Computed values

calcium digermanide (space group P-3m1), neutral V_Ca center (8-fold site), 36 atoms per supercell | PBEsol | D(E) averaged from about 0.4 eV below to about 0.4 eV above E_F: 0.174 states/eV per atom
YbMn2Ge2 (space group I4/mmm), neutral V_Yb center, 25 atoms per supercell | r2SCAN (remark: 4f moments left out) | D(E) averaged from about 0.4 eV below to about 0.4 eV above E_F: 0.522 states/eV per atom | electron spin polarization in an energy window around E_F: -28.13 % | net spin magnetisation per cell: 24.69 μB | largest single-site spin moment (m_max): 2.800 μB
UFeC2 (space group P4/nmm), Zr_U center, substituted fraction x = 1/8 | HSE06 | D(E) averaged from about 0.4 eV below to about 0.4 eV above E_F: 0.398 states/eV per atom
TaNb3Ni4Si4 (space group Pm) | r2SCAN | D(E) averaged from about 0.4 eV below to about 0.4 eV above E_F: 0.575 states/eV per atom | Voigt–Reuss–Hill shear modulus: 105.5 GPa | isotropic Young's modulus in the Voigt–Reuss–Hill (VRH) scheme: 273.7 GPa | formation energy referenced to the Pnma phases of NbNiSi and TaNiSi: -0.652 meV/atom | polycrystalline Poisson's ratio ν (Hill average): 0.298 | longitudinal acoustic velocity (polycrystalline average): 6.616 km s⁻¹